HSE06 momentum matrix elements and transition energies run on carbon in AlN finished: electron capture coefficient (radiative) = 0.486 10⁻¹³ cm³/s
optB86b-vdW run on monoclinic BiSbBr4Cl2 (C2) finished: V/N = 33.3 Å³/atom
r²SCAN+rVV10 run on orthorhombic InLuBaSe4 (Pnma) finished: V/N = 27.1 Å³/atom
drift-diffusion with the PBEsol/HSE06 barrier run on HfN-gated stack (high-k: 2.4 nm HfO2, IL: 0.5 nm SiO2) with 2 N in the O plane finished: threshold voltage = -0.0816 V, Qch/q = 13.4 10¹²/cm²
r²SCAN+rVV10 run on Cs2Rb3Sc5O10 (C2/m) finished: crystallographic density Dx = 4.99 g/cm^3, energy relative to competing phases = 35 meV per atom, E_coh = 5.64 eV/atom
DFT (r2SCAN) run on tetragonal Cd2Rb3Br2F5 (I4/mmm) finished: net spin moment = 0.00 μ_B/atom
DFT (r2SCAN) run on KAsF6 (R-3) finished: ΔHf = -2.65 eV/atom
r²SCAN+rVV10 run on orthorhombic ZnTlCl3 (P2_12_12_1) finished: net spin moment = 0.00 μ_B/atom